Compound, Symmetry, System, Functional, Remark, Result
TlBr (thallous bromide), #63, "isolated sheet, 2 monolayers", rev-vdW-DF2, -, cleavage energy 0.31 J/m²
Zn2NiSc3, #10, -, v2-sregTM, -, DOS near E_F (about ±0.4 eV) 0.728 states/eV per atom
Ru2CaAs2, #139, -, r²SCAN, -, ΔE_f -0.74 eV per atom
IrFe2Zr3, #123, "(110) slab, 4.5 Å thick", r²SCAN, -, DOS near E_F (about ±0.2 eV) 0.933 states/eV per atom; spin polarization ratio near the Fermi energy -33.85 %; max. atomic spin moment m_s 2.519 μB
CsBr3 (caesium tribromide), #62, "(001) slab, 14.3 Å thick", r²SCAN+SOC, -, electron affinity χ 3.99 eV
Rh11AgIr3Fe, #123, -, BEEF-vdW, -, DOS near E_F (about ±0.4 eV) 1.266 states/eV per atom; spin polarization ratio near the Fermi energy -1.58 %; max. atomic spin moment m_s 3.069 μB
Al6Ti, #12, "(100) slab, 4.7 Å thick", r²SCAN, -, E_vac − E_F 3.94 eV
VNbO5, #62, "Zr_Nb center, 1/4 substitution", r²SCAN, doubtful, total magnetic moment per cell 0.500 μB; max. atomic spin moment m_s 0.270 μB